Σ97 (940)[001] symmetric tilt grain boundary in fcc Cu | r2SCAN (remark: this method missed its lab check) | γGB 1.062 J/m^2 | area-normalized excess volume 0.32 Å
67° (-4 7 -1)/(1 -6 13) asymmetric grain boundary in C11b MoSi2 | PBEsol (remark: not checked against measurements) | γGB 2.18 J/m^2
the asymmetric 52.2° grain boundary (3 -4 0)/(2 -11 10) (Σ75) in bcc Nb | PBEsol (remark: not checked against measurements; may depend on the cell's size) | γGB 1.08 J/m^2
asymmetric (3 1 -7)/(-1 -5 7) interface between two C54 TiSi2 grains misoriented by 107°, a-axis shortest, c-axis longest | PBEsol (remark: not checked against measurements) | γGB 1.44 J/m^2
fcc Ag Σ9 (221)[1-10] symmetric tilt GB | RPBE (remark: the same calculation in r2SCAN missed its lab check) | γGB 0.361 J/m^2
the Σ5 (430)/(100)[001] asymmetric tilt grain boundary in CsCl-type RhAl | r2SCAN (remark: not checked against measurements) | γGB 1.697 J/m^2 | area-normalized excess volume 0.48 Å
the (-401) twin boundary in β-Ga2O3 | PBEsol (remark: not checked against measurements) | γGB 0.891 J/m^2
asymmetric 44.4° grain boundary (1 -11 5)/(-1 -1 1) (Σ21) in L12 Al3Sc | r2SCAN (remark: not checked against measurements) | γGB 1.07 J/m^2
Σ9 (221)[1-10] symmetric tilt grain boundary in fluorite CoSi2 | PBEsol (remark: not checked against measurements; may include another fault beside the boundary; a lower structure may exist) | γGB 0.947 J/m^2
asymmetric 40.5° grain boundary (5 -14 3)/(-5 -13 6) (Σ23) in bcc Mo | PBEsol (remark: not checked against measurements) | γGB 2.05 J/m^2
Σ5 (110)/(7-10)[001] asymmetric tilt grain boundary in diamond-cubic Si | r2SCAN (remark: not checked against measurements) | γGB 0.449 J/m^2 | BFV (boundary free volume per unit area) 0.08 Å
twin boundary along (411) in the β phase of tin | RPBE (remark: the same calculation in r2SCAN missed its lab check; sensitive to the k-points) | γGB 0.154 J/m^2
(112) twin boundary in m-HfO2 | HSE06 (remark: not checked against measurements; a lower structure may exist) | γGB 1.550 J/m^2
Σ3 (111)[1-10] symmetric tilt grain boundary in diamond-cubic C | PBEsol (remark: not checked against measurements) | γGB 0.098 J/m^2
the asymmetric 64° grain boundary (-1 -3 5)/(-2 0 1) in MnP-type NiSi | r2SCAN (remark: not checked against measurements) | γGB 1.19 J/m^2
the (11-22)[1-100] symmetric tilt grain boundary in hcp Re | r2SCAN (remark: this method missed its lab check) | γGB 0.581 J/m^2 | area-normalized excess volume 0.09 Å
Σ = 19 (532)[-111] symmetrical tilt GB in fcc Au | r2SCAN (remark: this method missed its lab check) | γGB 0.370 J/m^2 | BFV (boundary free volume per unit area) 0.30 Å
Σ57 (445)[1-10] symmetric tilt grain boundary in fcc Ir | r2SCAN (remark: this method missed its lab check) | γGB 1.447 J/m^2 | area-normalized excess volume 0.24 Å
Σ53 (6-41)[11-2] symmetric tilt grain boundary in bcc Ta | RPBE (remark: the same calculation in r2SCAN missed its lab check; may depend on the cell's size) | γGB 1.341 J/m^2
the asymmetric 45.0° tilt grain boundary about [110], (-2 2 7)/(-5 5 3) in CsCl-type NiAl | PBEsol (remark: not checked against measurements) | γGB 1.06 J/m^2
Σ17 (223) symmetric grain boundary with tilt axis [1-10] in fcc-Al | RPBE (remark: the same calculation in r2SCAN missed its lab check) | γGB 0.391 J/m^2
asymmetric 27.8° grain boundary (2 -8 7)/(-10 4 1) (Σ13) in L12 Al3Li | r2SCAN (remark: not checked against measurements; sensitive to the k-points) | γGB 0.56 J/m^2
symmetric tilt grain boundary in hcp Ru with tilt axis [1-100] and grain boundary plane (11-24) | r2SCAN (remark: this method missed its lab check) | γGB 1.985 J/m^2 | area-normalized excess volume 0.33 Å
(42-61) twin interface in WC with the WC-type structure | RPBE (remark: not checked against measurements; a lower structure may exist) | γGB 3.764 J/m^2
Σ9 [1-10] ATGB with (552) and (-1-12) boundary planes in Rh (fcc) | RPBE (remark: the same calculation in r2SCAN missed its lab check) | γGB 1.184 J/m^2
(103)[010] symmetric tilt grain boundary in θ-CuAl2 | PBEsol (remark: not checked against measurements; sensitive to the k-points) | γGB 0.444 J/m^2
asymmetric 27.8° grain boundary (2 -8 7)/(-10 4 1) (Σ13) in fluorite AuAl2 | RPBE (remark: not checked against measurements; may depend on the cell's size) | γGB 0.78 J/m^2
Σ75 (7-51)[11-2] symmetric tilt grain boundary in diamond-cubic Ge | PBEsol (remark: not checked against measurements) | γGB 0.357 J/m^2
the Σ3 (771)/(113)[1-10] asymmetric tilt grain boundary in rock-salt TiN | RPBE (remark: not checked against measurements) | γGB 1.382 J/m^2
(10-16) twin boundary in TaN with the WC structure | RPBE (remark: not checked against measurements) | γGB 2.356 J/m^2
asymmetric (1 -2 4)/(-1 0 1) GB (θ = 78°) in TiSi with the FeB structure | RPBE (remark: not checked against measurements; a lower structure may exist) | γGB 1.37 J/m^2
Σ3 (111)[1-10] symmetric tilt grain boundary in fluorite NiSi2 | r2SCAN (remark: not checked against measurements) | γGB 0.639 J/m^2 | area-normalized excess volume 0.82 Å